Computed values

According to r2SCAN, the (10-13) surface of Ge3Si (P3m1) (remark: may be polar) has a surface energy of 1.30 J/m².
At the r2SCAN+rVV10 level, the (101) surface of Hf3Ge2As4 (Pnma) shows a work function of 4.33 eV.